Simulation summary

Q: What does r²SCAN+rVV10 give for a short-circuited W(110)/HfO₂(001)/W(110) capacitor with a polar Pca2_1 film (8 cation planes thick, bcc W strained to fit the film, abrupt single-domain model, polarization counted from cubic fluorite, with 1/2 O added and 1/2 H added for each outermost cation at its top interface, polarized toward the top interface, at the interface that the polarization points toward) (remark: not checked against measurements)?
A: The areal density of H(film)–W(electrode) contacts is 6.4 per nm², the length of the shortest contact between hydrogen in the film and tungsten in the electrode is 1.78 Å, the mean interfacial bond length between film H and electrode W is 1.85 Å, the areal density of O(film)–W(electrode) contacts is 19.1 per nm², the length of the shortest contact between oxygen in the film and tungsten in the electrode is 2.08 Å and the mean interfacial bond length between film O and electrode W is 2.19 Å.